Computed values

## K₄HgMo₃O₁₂ (C2/c, No. 15)
DFT-HSE06 results
computed band gap: 4.46 eV

## Nd₃Si₆N₁₁ (P4bm, No. 100)
HSEsol results
formation energy: -1.51 eV/atom